Calculated properties

When NO/SiO2 (single molecule on a pristine free-standing hexagonal bilayer) (in its well within the opening) is calculated with r2SCAN+rVV10, the pore widening, taken as the average in-plane shift of the nearest atoms away from the guest is 0.01 angstrom, the maximum displacement magnitude u_max among sheet atoms is 0.05 angstrom and the total spin magnetic moment is 1 μ_B.